Calculated properties

r2SCAN gives Te-doped BAs (F-43m, 5.7×10²⁰ cm⁻³, 1.56% of As sites substituted) (periodically repeated neutral dopants, lattice constants fixed at the undoped r2SCAN values, no SOC) (remark: not checked against measurements) an electron–dopant scattering potential (rms matrix element × cell volume) for states 0.66 Å⁻¹ apart and 0.01 eV from the band edge of 35 eV Å³. TASK on r2SCAN geometries gives Al-doped ZnSe (F-43m, 6.9×10²⁰ cm⁻³, 3.12% of Zn sites substituted) (periodically repeated neutral dopants, lattice constants fixed at the undoped r2SCAN values, no SOC) (remark: not checked against measurements) an electron–dopant scattering potential (rms matrix element × cell volume) for states 0.55 Å⁻¹ apart and 1.38 eV from the band edge of 24 eV Å³. LAK on r2SCAN+rVV10 geometries predicts that rhenium-doped 2H-WSe₂ (P63/mmc) at a doping level of 5.0×10²⁰ atoms/cm³ (3.12% W-site substitution) (bulk layered host, neutral dopants in periodic supercell geometry, lattice held at undoped r2SCAN+rVV10 values, site sym. mm2, w/o SOC) (remark: not checked against measurements; another form is close in energy, and other methods may prefer it) has an electron–dopant scattering potential (rms matrix element × cell volume) for states 1.10 Å⁻¹ apart and 0.02 eV from the band edge of 28 eV Å³. HSE06 on r2SCAN geometries gives orthorhombic Pmc2₁ MgZnO₂ with Mo at 1.3×10²¹ cm⁻³ on 6.25% of Mg sites (ordered alloy, periodic array of neutral dopants, at the undoped r2SCAN lattice, site symmetry 1, no spin-orbit coupling) (remark: not checked against measurements; another form is close in energy, and other methods may prefer it) an electron–dopant scattering potential (rms matrix element × cell volume) for states 0.74 Å⁻¹ apart and 1.26 eV from the band edge of 93 eV Å³. LAK on r2SCAN geometries gives W-doped rutile GeO₂ (P42/mnm) with 2.08% of the Ge sites substituted (7.5×10²⁰ cm⁻³) (neutral dopants in periodic images, cell of undoped host at r2SCAN, D2h, no SOC) (remark: not checked against measurements; another form is close in energy, and other methods may prefer it) an electron–dopant scattering potential (rms matrix element × cell volume) for states 0.62 Å⁻¹ apart and 1.07 eV from the band edge of 30 eV Å³. r2SCAN predicts that rutile GeO2 (P42/mnm) with Hf on 2.08% of the Ge sites (7.5×10²⁰ cm⁻³) (periodic array of neutral dopants, at the undoped r2SCAN lattice, no spin-orbit coupling) (remark: not checked against measurements) has an electron–dopant scattering potential (rms matrix element × cell volume) for states 0.62 Å⁻¹ apart and 1.07 eV from the band edge of 16 eV Å³. r2SCAN on r2SCAN+rVV10 geometries predicts that fluorine-doped 2H-WSe₂ (P63/mmc) at a doping level of 6.7×10²⁰ atoms/cm³ (2.08% Se-site substitution) (layered bulk, q = 0 dopants in a periodic supercell, cell fixed at the host r2SCAN+rVV10 lattice, dopant site m, spin-orbit coupling not included) (remark: not checked against measurements; another form is close in energy, and other methods may prefer it) has an electron–dopant scattering potential (rms matrix element × cell volume) for states 0.64 Å⁻¹ apart and 0.01 eV from the band edge of 34 eV Å³. TASK on r2SCAN geometries gives cerium-doped rutile GeO₂ (P42/mnm), 4.17% Ge-site substitution, 1.5×10²¹ cm⁻³ (neutral dopants in periodic images, cell of undoped host at r2SCAN, D2h, no SOC) (remark: not checked against measurements; another form is close in energy, and other methods may prefer it) an electron–dopant scattering potential (rms matrix element × cell volume) for states 0.73 Å⁻¹ apart and 1.54 eV from the band edge of 10 eV Å³.